Q: What does DFT (PBEsol) give for ScZrPSe (R3m)?
A: The atomic volume is 19.0 Å³/atom.

Q: What does DFT (r2SCAN) give for Ca2LaTaO6 (R-3) (-1.6% biaxial strain in the (0001) plane)?
A: The atomic volume is 14.2 Å³/atom.

Task: estimate the PET-OMat-S (machine-learned potential) result for Zr2CS (R3m).
Answer: E_f -1.39 eV atom⁻¹

Q: What does rev-vdW-DF2 give for InAlS3 (R3m) (+0.75% biaxial strain in the (0001) plane)?
A: The ΔE vs. the undeformed cell is 0.920 meV/atom and the average in-plane stress (tensile positive) is 0.958 GPa.

Task: estimate the r2SCAN+D3(BJ) result for ZrTi3Te8 (R-3m) (-0.5% uniaxial strain along [1-100]).
Answer: atomic volume 28.9 Å³/atom

Q: What does DFT (PBEsol) give for KLiBe2As2 (P-3m1)?
A: The atomic volume is 18.1 Å³/atom.

Q: What does DFT (PBEsol) give for InB4NAs4 (R3m) (-2.4% biaxial strain in the (10-10) plane) (remark: without LO-TO splitting)?
A: The highest Γ-point phonon frequency is 997 1/cm.

Task: estimate the AFQMC result for Rb4KH5 (R-3m).
Answer: E_coh per atom 1.805 eV atom⁻¹

Task: estimate the DFT (r2SCAN) result for RuPt2Al4 (R-3m) (+1% uniaxial strain along [0001]).
Answer: a 4.202 Å, cell length c 20.80 Å, calculated density 9.382 g/cm3, average nearest-neighbor distance 2.550 Å, minimum first-shell distance around Ru 2.593 Å and maximum first-shell bond length around ruthenium 2.982 Å

Q: What does DFT (r2SCAN) give for MgZn2As2 (C2/m)?
A: The theoretical energy gap is 0.50 eV.

Q: What does r2SCAN+D3(BJ) give for ZrTe2 (R-3m) (+1% biaxial strain in the (0001) plane)?
A: The electronic DOS in a window of about ±0.2 eV centered on the Fermi energy is 0.183 states/eV per atom, the Fermi-surface average of vF is 3.934 10⁵ m/s, the ΔE vs. the undeformed cell is 1.706 meV/atom and the average in-plane stress (tensile positive) is 0.859 GPa.

Task: estimate the MACE-MPA-0 (machine-learned potential) result for KBe4Sb3 (P4/mmm).
Answer: atomic volume 21.9 Å³/atom